DFT results

GGA-PBE gives O substituting for N (next to 3 Hf and 3 Nb) in Hf2Zr2NbN5 (space group R3m) (1 in 20) a substitution energy of -1.36 eV.
GGA-PBE predicts that the (110) facet of B1 ZrC (11.6 Å film) has an average DOS within approximately ±0.2 eV of the Fermi level of 0.351 states/eV per atom.